{"compound": "clean TiN(100) surface", "system": "reaction Ru(dmbd)(CO)3 → Ru(dmbd)(CO)2* + CO* (Ru(dmbd)(CO)3 = tricarbonyl(2,3-dimethylbutadiene)ruthenium) at a full inhibitor layer of butanethiol (bound by BuSH → C4H9S* + ½ H2; 5.6 per nm²), less one molecule per cell,, slab cell with a surface area of 1.78 nm²", "method": "r2SCAN+rVV10", "remark": "not checked against measurements; a spectator ligand has slipped on or left its metal; other bonds change too; the inhibitors move aside, over an unknown barrier; the reference layer relaxed to a lower form", "adsorbed-product state energy with respect to the isolated reactants [eV]": 1.94}